1. gaseous InCl3⁺, doublet, cation of: indium trichloride: ωB97X-D3(BJ) energy of zero-point vibrations 0.088 eV
2. gaseous CH2I⁻, singlet, anion of: iodomethyl radical: ωB97X-D3(BJ) energy of zero-point vibrations 0.599 eV
3. gaseous ZrCpBr⁻, quartet, anion of: bromo(cyclopentadienyl)zirconium: ωB97X-D3(BJ) (remark: a ground state's spin is unsure) energy of zero-point vibrations 2.265 eV
4. gaseous CF3I⁻, doublet, anion of: trifluoroiodomethane: ωB97X-D3(BJ) energy of zero-point vibrations 0.314 eV, lowest vibrational frequency in the harmonic approximation 89 cm^-1, highest harmonic frequency 1089 cm^-1
5. gaseous AlCl2(OSiH3), name: dichloro(siloxo)aluminium: ωB97X-D3(BJ) energy of zero-point vibrations 0.915 eV, lowest vibrational frequency in the harmonic approximation 27 cm^-1, highest harmonic frequency 2258 cm^-1
6. gaseous BH(OMe)⁻, singlet, anion of: hydrido(methoxo)boron: ωB97X-D3(BJ) energy of zero-point vibrations 1.387 eV, lowest vibrational frequency in the harmonic approximation 119 cm^-1, highest harmonic frequency 3073 cm^-1
7. gaseous WO(OH), name: hydroxooxotungsten: ωB97X-D3(BJ) energy of zero-point vibrations 0.423 eV
8. gaseous Rh(allyl)(CO), name: (allyl)(carbonyl)rhodium: ωB97X-D3(BJ) energy of zero-point vibrations 2.158 eV
9. gaseous SiF(OMe)2, name: fluorodimethoxosilicon: ωB97X-D3(BJ) energy of zero-point vibrations 2.410 eV
10. gaseous CHF2CF2, name: 1,1,2,2-tetrafluoroethyl radical: ωB97X-D3(BJ) energy of zero-point vibrations 0.900 eV, lowest vibrational frequency in the harmonic approximation 73 cm^-1, highest harmonic frequency 3130 cm^-1
11. gaseous GeMe3(OiPr)⁺, doublet, cation of: isopropoxytrimethylgermane: ωB97X-D3(BJ) energy of zero-point vibrations 5.657 eV
12. gaseous SiHCl2⁺, singlet, cation of: dichlorosilyl radical: ωB97X-D3(BJ) energy of zero-point vibrations 0.328 eV